## Cu2HgSe2SiTe2 (Fmm2, orthorhombic)
r2SCAN+rVV10 results
Te 5s-band center vs. VBM (occupied states): -11.81 eV
n(Te 5p) per atom summed over filled states: 4.5
Te 5p-band center vs. VBM (occupied states): -3.31 eV
n(Se 4p) per atom summed over filled states: 4.7
Se 4p-band center vs. VBM (occupied states): -3.78 eV

## MgNi2O4 (Cmcm, orthorhombic)
r2SCAN+U results
Ni quadrupolar coupling constant C_Q (absolute value): 5.91 MHz
max. NQR freq. (Ni): 2.97 MHz

## FeMg2O8Ta2 (C2/c, monoclinic)
r2SCAN+U results
compression modulus: 146 GPa

## RbPaNpO6 (Imma)
DFT-r2SCAN results
abs(m_spin) on Np (SOC): 0.95 μ_B